First-principles data

Q: What does HSE12s give for AlZr (Pnma, No. 62)?
A: The density of states N(E) averaged over approximately E_F ± 0.2 eV is 0.350 states/eV per atom.

Q: What does DFT-LDA give for Hf3RuGa2 (P4/mmm)?
A: The density of states N(E) averaged over approximately E_F ± 0.2 eV is 0.710 states/eV per atom.

Task: estimate the PBEsol+DMFT result for eta-Ti3N2 (R-3m).
Answer: largest persistent d-electron local moment in the paramagnet 0.095 μ_B, largest instantaneous d-shell magnetic moment 1.523 μ_B and quasiparticle mass enhancement 1.170

Q: What does B3PW91 give for RbKCdO2 (I4mm)?
A: The theoretical band-gap energy is 3.4 eV.

Q: What does DFT (PBEsol) give for ordered Sc0.5In0.25Al0.25N (R3m, No. 160)?
A: The m_h* (harmonic average over directions) is 0.609 mₑ, the Voigt–Reuss–Hill shear modulus is 135.1 GPa, the Hill Young's modulus E_H is 334.4 GPa, the C11 is 411.0 GPa and the C12 is 127.8 GPa.

Task: estimate the PET-OMAD-S+D3(BJ) (machine-learned potential) result for ordered Cs2S0.5Se0.5 (R-3m, No. 166).
Answer: Voigt–Reuss–Hill shear modulus 3.37 GPa, Hill Young's modulus E_H 9.43 GPa, C11 19.57 GPa, C12 12.93 GPa, C13 13.86 GPa and C33 19.42 GPa

Task: estimate the MACE-MPA-0 (machine-learned potential) result for SnGaTi4N2 (P-6m2, No. 187).
Answer: V/N 14 Å³ per atom

Q: What does HSE06+D3(BJ) give for ScFClI (R3m, No. 160) (remark: doubtful)?
A: The m_h* (harmonic average over directions) is 0.525 mₑ.

Task: estimate the DFT (PBEsol) result for Pt2ZrCa (P4/mmm, No. 123).
Answer: lowest optical-branch frequency at the BZ center (negative for an imaginary mode) 72.86 cm⁻¹, basal-plane ρ_e-ph at room temperature 16.70 uOhm cm, phonon-limited resistivity along the c axis at room temperature 25.02 uOhm cm, electron-phonon coupling constant λ 0.407 and electron mean free path λ (300 K) 7.004 nm

Q: What does DFT (PBEsol) give for IrCuS2 (P21/m, No. 11)?
A: The E_form is -0.3 eV atom⁻¹.

Q: What does DFT (PBEsol) give for ordered Cd0.5Zn0.5S0.5Se0.5 (Pmm2, No. 25) (remark: doubtful)?
A: The mean electronic dielectric constant ε_∞ is 7.025, the mean κ_lat (T = 300 K) is 9.297 W/m-K, the average κ_L at room temperature (isotopically pure) is 9.541 W/m-K and the n_∞ (orientational average) is 2.651.

Task: estimate the MACE-MPA-0+D3(BJ) (machine-learned potential) result for CaH4Se2Br2 (C2/m, No. 12).
Answer: lowest optical-branch frequency at the BZ center (negative for an imaginary mode) -143.8 cm⁻¹